DFT results

Crystal	Symmetry	Case	Theory	Average DOS within approximately ±0.4 eV of the Fermi level [states/eV per atom]
ordered TiTa₀.₇₅Nb₀.₂₅C₂	No. 12	P incorporated on the C sublattice (site 2 of 4), 6.25% P	PBEsol	0.322
MgSc₂In	No. 123	Hg incorporated on the In sublattice, 1 in 8	HISS	0.449
TiMo₇	No. 123	vanadium incorporated on the Mo sublattice (site 2 of 4), 1 in 28	r2SCAN+SOC	0.542
Pt2Si3	P63/mmc	Pb substituting for Pt, 6.25% Pb	HSE06	0.208
Mg₂Al₃B₁₀	No. 191	Ag incorporated on the Mg sublattice, 25% Ag	TASK	0.097
W₃SnS₇Se	No. 156	As incorporated on the S sublattice (site 7 of 7), 1 in 21	rVV10	0.193
Zr₂Ta₄C₅Si	No. 6	neutral C vacancy defect (site 4 of 5), 24-atom cell	r2SCAN	0.319
A15 Cr₃Ir	-	-	optB88-vdW	1.409